First-principles data

gaseous GeF
functional: PBE0-D3(BJ)
Ge-F distance (centre to ligand): 1.752 Å
intrinsic atomic orbital charge on the central Ge: 0.54 e
Bader charge on the central Ge: 0.73 e

second transition state in the aqueous cleavage of the Ge-F bond of [GeF5-F]²⁻ by acid hydrolysis with H3O⁺, 3 further explicit waters, etchant at 1 mol/L, dissociative path; at this point: Ge-O forms
functional: B3LYP-D4/C-PCM
Ge-F distance (bond to the leaving group): 5.181 Å
magnitude of the imaginary frequency: 76 cm-1
Ge-O distance (forming bond): 3.311 Å
angle between the forming bond and the bond to the leaving group: 55 degrees